DFT results

Calculations on the Cu solute atom at the (111) surface of Co (Fm-3m) (unreconstructed, with the B step (close-packed, with a triangular microfacet), on the vicinal (332) surface with terraces 11.3 Å wide, one Cu per 7.3 Å of step, with Cu attached to the step as an adatom) with PBEsol yield a height relative to the unrelaxed step edge of -0.06 angstrom, a signed horizontal distance from the ideal, unrelaxed step edge (downhill positive) of 2.10 angstrom and a nearest Cu–Co separation of 2.38 angstrom. Calculations on the Cu solute atom at the (111) surface of Al (Fm-3m) (unreconstructed, with the B step (close-packed, with a triangular microfacet), on the vicinal (332) surface with terraces 13.1 Å wide, one Cu per 8.5 Å of step, with Cu in place of a top-layer Al atom at the step's foot) with PBEsol yield a height relative to the unrelaxed step edge of -2.39 angstrom, a signed horizontal distance from the ideal, unrelaxed step edge (downhill positive) of 0.87 angstrom and a nearest Cu–Al separation of 2.74 angstrom.